First-principles data

crystal  space group  functional  result
alpha-Ga4GeO8  -  r²SCAN  n-type DOS effective mass 0.29 m_e; conduction band effective density of states N_c at room temperature 3.8e+18 cm⁻³; energy separation to the next conduction band 2.70 eV; m_h 5.3 m_e; DOS effective mass m*_DOS (holes) 7.0 m_e; effective density of states in the valence band at room temperature 4.6e+20 cm⁻³
Cu13Al3  #38  r²SCAN  real dielectric function ε_1(633 nm) -12; imaginary relative permittivity (2nk) at 633 nm 4.5